DFT results

We ran HSE06 (partly with r²SCAN force constants) + T-matrix and Boltzmann transport on Cr on Zn's site in wurtzite ZnO (P63mc) (charge +1, 3 unpaired electrons, no free-carrier scattering, 1e20 defects/cm³) (remark: the same calculation in r2SCAN missed its lab check on dopants that give free carriers; leaves out scattering by the defect's spin or reorientation; the longest shear waves are probably too slow) and found that its average phonon-defect scattering rate at 0.5 THz due to the mass difference only is 0.00045 ns⁻¹ and its average phonon-defect scattering rate at 1 THz due to the mass difference only is 0.0068 ns⁻¹.
We ran r²SCAN + T-matrix and Boltzmann transport on a substitutional Ir impurity at the Ge site in zinc-blende Ge₀.₅Si₀.₅ (ordered cell, neutral defect with 1 unpaired spin, defect density 1e20 cm⁻³) (remark: this method missed its lab check; leaves out scattering by the defect's spin or reorientation; the real, disordered material conducts heat much less well) and found that its average phonon-defect scattering rate at 0.5 THz due to the mass difference only is 0.028 ns⁻¹, its average phonon-defect scattering rate at 1 THz due to the mass difference only is 0.59 ns⁻¹, its average phonon-defect scattering rate at 1.5 THz due to the mass difference only is 5.6 ns⁻¹, its average phonon-defect scattering rate at 2 THz due to the mass difference only is 71 ns⁻¹, its average phonon-defect scattering rate at 3 THz due to the mass difference only is 56 ns⁻¹ and its average phonon-defect scattering rate at 4 THz due to the mass difference only is 37 ns⁻¹.
We ran HSE06 (partly with r²SCAN force constants) + T-matrix and Boltzmann transport on a substitutional Sn impurity at the Te site in sphalerite zinc telluride (N_defect = 1e20 cm^-3, charge state -2, free-carrier scattering omitted) (remark: the same calculation in r2SCAN missed its lab check on dopants that give free carriers; the change in the bonds probably reaches beyond the atoms calculated) and found that its average phonon-defect scattering rate at 0.5 THz due to the mass difference only is 0.00045 ns⁻¹, its average phonon-defect scattering rate at 1 THz due to the mass difference only is 0.011 ns⁻¹, its average phonon-defect scattering rate at 1.5 THz due to the mass difference only is 0.12 ns⁻¹ and its average phonon-defect scattering rate at 2 THz due to the mass difference only is 0.18 ns⁻¹.
We ran PBEsol (partly with r²SCAN force constants) + T-matrix and Boltzmann transport on a substitutional Er impurity at the In site in bixbyite indium oxide (Ia3̄) (C2 site of the In sublattice, net charge +2, 1x10^20 defects per cm^3, ignoring scattering by free electrons and holes) (remark: the same calculation in r2SCAN missed its lab check on dopants that give free carriers) and found that its average phonon-defect scattering rate at 0.5 THz due to the mass difference only is 0.0036 ns⁻¹, its average phonon-defect scattering rate at 1 THz due to the mass difference only is 0.063 ns⁻¹, its average phonon-defect scattering rate at 1.5 THz due to the mass difference only is 0.39 ns⁻¹, its average phonon-defect scattering rate at 2 THz due to the mass difference only is 1.7 ns⁻¹, its average phonon-defect scattering rate at 3 THz due to the mass difference only is 13 ns⁻¹ and its average phonon-defect scattering rate at 4 THz due to the mass difference only is 17 ns⁻¹.